Calculations on the sublimation Zr2(C6H15NSi)2(NMe2)4(s) → Zr2(C6H15NSi)2(NMe2)4(g) (C6H15NSi has SMILES CC[Si]([N-2])(CC)CC) (molecular crystal, SG P21/c, 2 f.u./primitive cell, hypothetical packing modeled on the Ti analog) with rev-vdW-DF2 (remark: this method missed its lab check on differences between like compounds; probably too high, as the crystal has no thermal expansion or disorder) yield a sublimation entropy at 298 K and 1 bar of 258 J/(mol K).